First-principles data

r²SCAN predicts that a vacant Rh site at the Si-terminated (001) facet of RhSi (structure type MnP) (bulk-terminated, minimum-surface-energy termination) (remark: not checked against measurements; may depend on the cell's size; may not be converged with the cell's size; this ideal face wouldn't be stable in equilibrium) has a ΔE_f^eff vs. stoichiometric bulk at 300 °C of -0.31 eV.

r²SCAN gives the Si adatom on Si-terminated C54 TiSi2(011) (top atoms shifted to the lowest form found in the cut's own cell, with a the shortest axis and c the longest) (remark: not checked against measurements; its lowest form is Si vacancy plus 2 × Si adatom; this form of the face wouldn't be stable in equilibrium) a ΔE_f^eff vs. stoichiometric bulk at 300 °C of -0.51 eV.

r²SCAN predicts that the Hf monovacancy on the mixed Hf–Si termination of C49-type HfSi2(001) (bulk-terminated surface) (remark: not checked against measurements; its lowest form is Si vacancy plus Si on Hf's site; this ideal face wouldn't be stable in equilibrium) has a ΔE_f^eff vs. stoichiometric bulk at 300 °C of 0.41 eV.

GGA-PBEsol gives Os–Al vacancy pair in OsAl (Pm-3m, cubic) (remark: the same calculation in r2SCAN missed its lab check on diffusion in compounds; its lowest form is 2 × Os vacancy plus Os on Al's site) an effective defect formation energy in the stoichiometric compound at 300 °C of 3.28 eV.